DFT results

Formula	System	Theory	Remark	Result
m-HfO$_2$ (001) slab in vacuum (P21/c, 6 cation layers)	with 3 H2O taken up on each face per 26 Å² cell	r2SCAN on r2SCAN+rVV10 geometries	not checked against measurements	formation energy relative to monoclinic P21/c bulk and gas-phase H$_2$O at 0 K -132.4 meV per cation
a free-standing (001) film of 6 cation layers cut from monoclinic (P21/c) Hf0.5Zr0.5O2	Hf and Zr in alternate planes, with 3 H2O taken up on each face per 27 Å² cell	LDA on r2SCAN+rVV10 geometries	not checked against measurements	formation energy relative to monoclinic P21/c bulk and gas-phase H$_2$O at 0 K -283.6 meV per cation; relative energy of the parent bulk polymorph, referenced to bulk monoclinic P21/c 0.3 meV per cation
a free-standing (101) film of 3 cation layers cut from tetragonal (P42/nmc) ZrO2	indexed on a 3.6 × 3.6 × 5.2 Å cell, with 4 H2O taken up on each face per 45 Å² cell	LDA on r2SCAN+rVV10 geometries	not checked against measurements	formation energy relative to monoclinic P21/c bulk and gas-phase H$_2$O at 0 K -255.2 meV per cation; relative energy of the parent bulk polymorph, referenced to bulk monoclinic P21/c 54.7 meV per cation